Simulation summary

Calculations on SnBr2 (P-3m1) with r2SCAN+rVV10 yield an atomic volume of 33.8 Å^3/atom.